Calculations on YC2 on Ge (001) with r2SCAN with HSE06 band edges (remark: this method failed its lab check) yield a Φ_Bn of 0.69 eV and a Φ_Bp of -0.03 eV.
With r2SCAN with HSE06 band edges, we obtain for a crystalline Be/HfSiO4 stack, interfacial oxygen 4.5 nm⁻² (remark: a learned potential made the glass; doubtful) a Φ_Bp of 4.803 eV.
With r2SCAN with HSE06 band edges, we obtain for a V/HfSiO4 stack (remark: a learned potential made the glass; doubtful) a Φ_Bp of 4.618 eV.
With DFT-HSE06, we obtain for a Fm-3m MgO (100)/Pm-3m SrTiO3 (100) stack (remark: this method missed its lab check) a band offset VBM(MgO) − VBM(SrTiO3) of -0.23 eV. Experimentally, the interface of MgO with SrTiO3 has a valence band offset of 0 eV (in size).